HSE06 on r²SCAN geometries gives an O atom (bonded to 3 In and 1 Zn; 2.88 Å from the defect) at interstitial H (charge +1; as a hydroxyl; nearest metals Zn at 2.5 Å, In at 2.6 Å, In at 2.6 Å, In at 3.3 Å and Zn at 3.4 Å) in amorphous InGaZnO_x (In/Ga/Zn molar ratio 4/1/1) (remark: such values missed their lab check; a learned potential made the glass) an oxygen-17 quadrupolar coupling C_Q of -1.66 MHz.
DFT (r2SCAN) predicts that an O atom (bonded to 1 In and 3 Zn; 2.97 Å from the defect) at an O vacancy with one H 4.1 Å away (charge -1; as H on metal; the missing O was bonded to 1 In and 3 Zn; the metals nearest to the vacant site are In at 1.4 Å, Zn at 1.8 Å, Zn at 2.1 Å, Zn at 2.7 Å and Zn at 3.3 Å) in amorphous oxide of In and Zn in the atomic ratio 1:3 (remark: such values missed their lab check; a learned potential made the glass; it may ionize in a larger cell; metals trap two of the electrons, and in HSE06 such forms are almost never as stable as charge +1) has an oxygen-17 quadrupolar coupling C_Q of 2.74 MHz and an EFG asymmetry parameter η of 0.81.
binary-encounter-Bethe (BEB) theory on G0W0 levels//ωB97X-D3(BJ) predicts that gaseous SnBr (name: tin monobromide) (remark: not checked against measurements) has a total ionization cross section at an incident electron energy of 8 eV of 0.257 Å², a total ionization cross section at an incident electron energy of 10 eV of 0.791 Å², a total ionization cross section at an incident electron energy of 12 eV of 1.87 Å², a total ionization cross section at an incident electron energy of 15 eV of 3.72 Å², a total ionization cross section at an incident electron energy of 20 eV of 6.18 Å² and a total ionization cross section at an incident electron energy of 30 eV of 8.64 Å².
optB88-vdW on rev-vdW-DF2 geometries gives an ordered monolayer of the phosphonic acid C6H2F5O3P (R-PO(OH)2 → RPO3H* + ½ H2, R = pentafluorophenyl) on clean Pt(111) single-crystal surface (packing density 3 molecules/nm², 1 per supercell) (remark: not checked against measurements; noisy by about 0.05 eV) a WF of the uncoated surface of 6.00 eV.
r²SCAN+rVV10 gives tetragonal (P42/nmc) Hf₀.₂₅Zr₀.₇₅O₂:Mg with Mg at a cation-site fraction of 3.12% and compensating V_O at an O-site fraction of 1.56% (fully relaxed Zr₂₄Hf₇MgO₆₃ supercell, one special quasi-random structure) a mean Bader net atomic charge on magnesium of 1.77 e, a mean Bader net atomic charge on zirconium of 2.69 e, a mean Bader net atomic charge on hafnium of 2.74 e and a mean Bader net atomic charge on oxygen of -1.36 e.
RPBE on r²SCAN geometries gives Ta-site Zr in TaSi₂ (tantalum disilicide) in P6₂22, #180 (remark: not checked against measurements) a Zr impurity formation energy, referenced to bulk Zr and bulk Ta of -0.20 eV.
rev-vdW-DF2 predicts that the reaction Rh(C2H4)2Cp(g) + 5 NH3(g) → Rh(s) + 2 C2H4(g) + 5 HCN(g) + 15/2 H2(g) (remark: this method missed its lab check, putting depositions too far uphill) has an electronic energy change of the reaction, ΔE of 10.37 eV, a ΔG_rxn (200 °C, each gas at 1 bar) of 2.93 eV, a ΔG_rxn (300 °C, each gas at 1 bar) of 1.76 eV and a ΔG_rxn (400 °C, each gas at 1 bar) of 0.58 eV.
PBE0-D3(BJ) on r²SCAN+rVV10 geometries predicts that the reaction Si-O + H2 → Si-H + H-O of one molecule with one Si-O bond in a-SiO_x with x = 1.5 (simulation cell: Si₄₄O₆₆) (for one 1.66 Å bond between the attacked Si (bound to 2 O, 2 Si) and the leaving O (bound to 2 Si, bond angle 147°), selected for a low-energy transition state) (remark: the same calculation in r2SCAN+rVV10 missed its lab check on reaction energies; the glass is a bond-switching model) has a reaction energy ΔE referenced to the isolated molecule and the bare glass, negative if favorable of 0.92 eV.